DFT results

1. orthorhombic potassium metaniobate, neutral O self-interstitial, 30-atom supercell: DFT-r2SCAN maximum displacement of a host atom from its unrelaxed position 0.849 angstrom
2. V2Nb2C3Si [P3m1], Ti substituting for V (site 3 of 4), 8.33% Ti: DFT-r2SCAN a 3.071 angstrom, lattice constant c 22.37 angstrom, average nearest-neighbor distance at the 6-coordinate dopant site 2.152 angstrom, volumetric strain based on volume per atom 0.447 %
3. Hf5IrNi2 [Fmmm, no. 69], neutral antisite Ir on the Ni sublattice, vs. pure elements, 32 atoms/cell: DFT-HSE06 (remark: doubtful: it includes the strain energy of another functional's geometry) defect formation energy -1.31 eV
4. WC-type ruthenium monoboride: MS-PBEl N(E) within ~0.4 eV of EF 0.279 states/eV per atom